DFT results

A sheet of 1T-HfSe2 (P-3m1) (4 layers) was studied in r²SCAN+rVV10, where its calculated band gap equals 0.66 eV. Experimentally, bulk HfSe2 (CdI2 type, P-3m1) has a band gap of 1.13 eV (indirect, optical absorption).

Within LDA, the (11-20) surface of rhombohedral LiMoC2 (No. 166) (7.7 Å film) is found to have a density of states within about 0.2 eV of the Fermi level of 0.308 states/eV per atom.

A (001) film of CoFe (about 8 Å thick ({110} on the underlying cubic axes)) was studied in LDA, where its magnetic moment equals 2.15 μB per atom.

The (11-20) surface of trigonal ordered CdSe0.5Te0.5 (No. 156) (6.7 Å film) was studied in PBE, where its electron affinity equals 3.70 eV.

Within PBE, the (10-10) surface of rhombohedral CoAg (No. 166) (5.5 Å film) is found to have a mean distance to the nearest neighbour of 2.491 Å, a distance between the film's outermost nuclei of 4.960 Å and a shortest distance between two atoms of 2.310 Å.

A freestanding sheet of HfZrSn4S12 was studied in PBE, where its mean distance to the nearest neighbour equals 2.574 Å, its height between the outermost atoms equals 2.971 Å, its lattice constant a equals 7.361 Å, its lattice constant b equals 9.816 Å, its mean distance from Hf to its 6 nearest neighbours equals 2.574 Å and its mean distance from Zr to its 6 nearest neighbours equals 2.590 Å.

The (001) surface of monoclinic PdNi4 (No. 12) (10.6 Å film) was studied in LDA, where its work function equals 4.44 eV.

A neutral O vacancy (site 2 of 4) in LaYNb2O8 (C2) (24-atom cell) was studied in PBEsol, where its mean outward shift of the defect site's first shell of neighbours equals 0.025 Å and its largest shift of a host atom equals 0.132 Å.

monoclinic HfSn3S8 (No. 10) was studied in PBE+D3(BJ), where its lattice constant a equals 6.353 Å, its lattice constant b equals 3.644 Å, its lattice constant c equals 11.61 Å and its β of the conventional cell equals 90.80 °.

tetragonal Li2ZnCdP2 (No. 115) was studied in PBEsol (remark: doubtful: it includes the strain energy of another functional's geometry), where its formation energy equals -0.49 eV per atom.

trigonal ordered InAs0.5Sb0.5 (No. 156) was studied in LDA (remark: doubtful: it includes the strain energy of another functional's geometry), where its formation energy equals -0.09 eV per atom.

Bromine incorporated on the tellurium sublattice (BrTe) in trigonal MoSeTe (No. 164) (under +1.2% of biaxial strain in the (0001) plane (on the ordered crystal's own axes), 1 in 8) was studied in LDA (remark: doubtful), where its net spin moment of the cell equals 0.274 μB and its largest spin moment on one atom equals 0.079 μB.

The (010) surface of orthorhombic MgAl2 (No. 65) (12.6 Å film) was studied in r2SCAN, where its calculated band gap equals 0.00 eV.

A freestanding sheet of tetragonal GeO (No. 129) (2 layers) was studied in rev-vdW-DF2, where its cleavage energy equals 0.50 J/m².

Within r2SCAN, rhombohedral CsGeCl3 is found to have a formation energy of -1.53 eV per atom.

The (010) surface of monoclinic Ga3As2Sb (No. 9) (7.1 Å film) was studied in BLYP (remark: doubtful: it includes the strain energy of another functional's geometry), where its surface energy equals 0.29 J/m².

Silver incorporated on the titanium sublattice (AgTi) in rutile TiO2 (1 in 16) was studied in PBE, where its net spin moment of the cell equals 1 μB and its largest spin moment on one atom equals 0.314 μB.

The (110) surface of AlN (F-43m) (9.3 Å film) was studied in PBEsol, where its calculated band gap equals 2.52 eV. When bulk AlN (zincblende, F-43m) is measured, the band gap is 5.4 eV (indirect).

Within PBEsol, the (100) surface of tetragonal Zn4Se2TeS (No. 121) (14.2 Å film) is found to have a calculated smallest direct gap of 0.796 eV.

The (10-10) surface of hexagonal HfRe2 (No. 194) (9.0 Å film) was studied in r2SCAN, where its work function equals 4.01 eV.

Within rev-vdW-DF2, a sheet of γ-InSe (R3m) (2 layers) is found to have an ionization energy of 5.82 eV.

Neutral antisite aluminum on the palladium sublattice (AlPd) (next to 6 Al, 2 Pd and 4 Sc) in tetragonal Sc2Pd3Al3 (No. 115) (32-atom cell) was studied in r2SCAN, where its density of states within about 0.4 eV of the Fermi level equals 0.616 states/eV per atom.

The (11-20) surface of rhombohedral NaBiS2 (No. 166) (4.1 Å film) was studied in PBE, where its electron affinity equals 2.66 eV.

Within PBE, manganese incorporated on the molybdenum sublattice (MnMo) (site 1 of 2) in hexagonal MoN (No. 194) (1 in 16) is found to have a lattice constant a of 2.857 Å, a lattice constant c of 11.38 Å, a mean distance from the doped site to its 6 nearest neighbours of 2.174 Å and a change in volume per atom of -0.536 %.